r²SCAN predicts that ordered Mg0.25Zn0.75S (No. 121) has a gap slope with pressure of 63.3 meV/GPa, a calculated gap slope with log volume of -4.65 eV, a calculated least direct gap slope with log volume of -4.65 eV and a hydrostatic bulk modulus of 73.4 GPa. r²SCAN + SOC gives Ni2CoY2 (No. 71) an orbital moments (spins along a, Y) of -0.003 μB, an orbital moments (spins along a, Co) of 0.081 μB, an orbital moments (spins along a, Ni) of 0.022 μB, an orbital moments (spins along c, Y) of -0.002 μB, an orbital moments (spins along c, Co) of 0.074 μB and an orbital moments (spins along c, Ni) of 0.031 μB. r²SCAN predicts that Pt2FeZr6 (No. 38) has a formation energy of -0.51 eV/atom. r²SCAN gives Rh4CaGe6 (No. 121) a states at the Fermi level of 0.17 per eV per atom. r²SCAN+rVV10 gives Sr3P (No. 166) a reflectance (450 nm) of 18 %, a reflectance (550 nm) of 29 %, a reflectance (633 nm) of 28 % and a reflectance (650 nm) of 31 %. r²SCAN+rVV10 predicts that In2Eu5Sb6 (No. 55) has a states at the Fermi level per eV per atom of its element (Eu 5d) of 0.11, a states at the Fermi level per eV per atom of its element (Eu 4f) of 0.35, a states at the Fermi level per eV per atom of its element (In 5s) of 0.019, a states at the Fermi level per eV per atom of its element (In 5p) of 0.037, a states at the Fermi level per eV per atom of its element (Sb 5s) of 0.009 and a states at the Fermi level per eV per atom of its element (Sb 5p) of 0.096. r²SCAN+rVV10 shifted to the HSE06 gap predicts that C9H10F6O5 (No. 4) has a refractive index at 589 nm (along b) of 1.48, a refractive index at 589 nm (at 4° from c) of 1.49 and a refractive index at 589 nm (nearly perpendicular to the bc plane) of 1.51. r²SCAN+rVV10 predicts that the 121Sb Mössbauer spectrum of BaGaSb (P3m1) has an isomer shift against InSb (Sb) of 0.41 mm/s, a quadrupole coupling (Sb) of 4.86 mm/s, a field gradient Vzz (Sb) of -11.1 ×10²¹ V/m² and a field gradient's asymmetry (Sb) of 0.00. r²SCAN+rVV10 gives CsCl2 (No. 139) an energy above hull of 28 meV/atom, a cohesive energy of 2.77 eV/atom and a density of 3.04 g/cm³. r²SCAN+U predicts that CrCoNaF6 (No. 163) has a net magnetic moment of 0.67 μB/atom. r²SCAN+rVV10 predicts that BeBrCl (No. 46) has an elastic constant (C11) of 64.9 GPa, an elastic constant (C12) of 3.6 GPa, an elastic constant (C13) of 6.3 GPa, an elastic constant (C22) of 13.8 GPa, an elastic constant (C23) of 7.7 GPa and an elastic constant (C33) of 15.1 GPa. r²SCAN gives SrGeAs2O8 (No. 12) a mean Bader charge (Sr) of 1.72 e, a mean Bader charge (Ge) of 2.64 e, a mean Bader charge (As) of 2.85 e and a mean Bader charge (O) of -1.26 e. r²SCAN predicts that silver thioarsenate (No. 218) has an electrons per atom (filled shells, Ag 4d) of 9.9, a band centre from the valence band top (filled shells, Ag 4d) of -3.55 eV, an electrons per atom (filled shells, As 4s) of 1.4, a band centre from the valence band top (filled shells, As 4s) of -13.80 eV, an electrons per atom (filled shells, As 4p) of 2.7 and an electrons per atom (filled shells, S 3p) of 4.7. r²SCAN predicts that SrPt(PO4)2 (C2/c) has an elastic constant (C44) of 59.6 GPa, an elastic constant (C55) of 38.2 GPa, an elastic constant (C66) of 52.3 GPa, an elastic constant (C15) of 13.2 GPa, an elastic constant (C25) of 15.0 GPa and an elastic constant (C35) of 13.1 GPa. r²SCAN gives Pt5RhTi2 (No. 55) an absorption of a small sphere in water (400 to 700 nm) of 5.9 μm²/μm³ and an absorption of a small sphere in water (700 to 1350 nm) of 2.6 μm²/μm³. As measured, MoNaRb2F6 (Fm-3m) has a density of 4.13 g/cm³ (elpasolite, powder). r²SCAN+U gives MoNaRb2F6 (No. 225) a shear modulus of 25.5 GPa, a Young's modulus of 64.6 GPa, a Poisson ratio of 0.27, a density of 4.19 g/cm³, a hydrostatic bulk modulus of 46.0 GPa and a universal anisotropy index of 0.32. r²SCAN gives CaIrSi2 (Cmcm) a reflectance (450 nm) of 39 %, a reflectance (550 nm) of 40 %, a reflectance (633 nm) of 51 % and a reflectance (650 nm) of 53 %. r²SCAN gives Zr2CN (No. 123) a mean Bader basin volume (Zr) of 11.4 Å³, a mean Bader basin volume (C) of 14.4 Å³ and a mean Bader basin volume (N) of 13.0 Å³. r²SCAN gives Mg5YCa2 (No. 139) a width of hyperbolic range of 0.00 eV and a mean interband ε2 from 800 to 2500 nm of 32. r²SCAN gives MnCr2HfS6 (R3) a mean Bader basin volume (Mn) of 11.0 Å³, a mean Bader basin volume (Cr) of 9.9 Å³, a mean Bader basin volume (Hf) of 12.2 Å³ and a mean Bader basin volume (S) of 23.8 Å³. HSE predicts that Ti2Mn6Ca8O23 (No. 25) has a sizes of the largest moments within atomic spheres (Mn) of 3.13 μB. r²SCAN predicts that Ga2Ni4Sc3 (No. 12) has a field gradient Vzz (Ga) of 11.5 ×10²¹ V/m², a field gradient's asymmetry (Ga) of 0.19, a quadrupole coupling size (Ga) of 47.4 MHz and a highest NQR line (Ga) of 23.9 MHz. r²SCAN predicts that Ga3V7 (No. 12) has a volume of 14.0 Å³/atom. r²SCAN gives Y2CS (R-3m) a mean electron effective mass of 0.19 m_e. r²SCAN predicts that Au3Ca5 (No. 193) has a unscreened plasma energy of free electrons of 3.20 eV, a least unscreened plasma energy over polarisations of 3.02 eV, a lowest plasmon of 3.59 eV, a width of clear window above plasmon of 0.00 eV, a plasmonic quality −ε1/ε2 at 633 nm of 1.3 and a sunlight absorbed by an opaque piece of 29 %. r²SCAN predicts that K3SbBr2F6 (No. 12) has a mean electron effective mass of 1.20 m_e. r²SCAN predicts that TaEu2CaO6 (No. 14) has a sizes of spin moments (with spin-orbit coupling, Eu) of 6.30 μB. r²SCAN gives AlZnAg2Mg (No. 156) a nearest neighbours (Ag–Al) of 2.55 Å, a nearest neighbours (Ag–Zn) of 2.55 Å and a nearest neighbours (Mg–Ag) of 2.68 Å. r²SCAN+U gives Cu4AgF7 (No. 44) a calculated least direct gap of 0.91 eV. r²SCAN+rVV10 predicts that ordered ZnBr1.5Cl0.5 (No. 25) has a nearest neighbours (Zn–Cl) of 2.29 Å and a nearest neighbours (Zn–Br) of 2.41 Å. r²SCAN gives Sc4BBi2 (I4/mmm) a mean Bader basin volume (Sc) of 12.7 Å³, a mean Bader basin volume (B) of 19.8 Å³ and a mean Bader basin volume (Bi) of 44.9 Å³. r²SCAN gives Ti6MnP2 (P-62m) a permittivity at 633 nm (ε1) of -3.3 and a permittivity at 633 nm (ε2) of 24.